Simulation summary

DFT-HSE06 run on 4H diamond (C) in P63/mmc finished: calculated band gap = 6.29 eV [experiment: C (diamond, Fd-3m): band gap 5.45 eV (298 K)]
PET-MAD-S 1.6 (machine-learned potential) run on calcite-type InBO3 in R-3c finished: mean lattice thermal conductivity at 300 K = 15.64 W/(m K), lattice thermal conductivity across the c axis at 300 K = 15.23 W/(m K), lattice thermal conductivity along the c axis at 300 K = 16.48 W/(m K), mean lattice thermal conductivity at 300 K with a single isotope of each element = 15.80 W/(m K)
DFT-PBEsol run on Ba2CdO6W in Fm-3m, no. 225, keeping the Ba2MgWO6 lattice finished: mean distance to the nearest neighbour = 2.108 Å, mean distance from the Cd site to its 6 nearest neighbours = 2.147 Å
RPBE run on alpha-calcium fluoride, external pressure of 10 GPa finished: electron effective mass = 0.55 m_e
DFT-r2SCAN run on HgF2 in Fm-3m, -2.4% uniaxial strain along [111], other dimensions held finished: energy relative to the unstrained cell = 4.102 meV/atom, uniaxial stress, positive in tension = -3.242 GPa
MACE-MPA-0 (machine-learned potential) run on Co2RhW in P4/mmm, no. 123 finished: shear modulus (Hill average) = 159.4 GPa, Young's modulus (Hill average) = 401.7 GPa, elastic constant C11 = 441.0 GPa, elastic constant C12 = 186.2 GPa, elastic constant C13 = 197.8 GPa, elastic constant C33 = 471.6 GPa
DFT-r2SCAN run on AuGaLa in P63/mmc, no. 194 finished: density = 9.437 g/cm³, mean distance to the nearest neighbour = 2.869 Å, lattice constant a = 4.603 Å, lattice constant c = 7.779 Å, mean distance from the Ga site to its 3 nearest neighbours = 2.657 Å
PET-OMAD-S (machine-learned potential) run on IPSr2 in R-3m, no. 166 finished: volume = 33.3 Å³/atom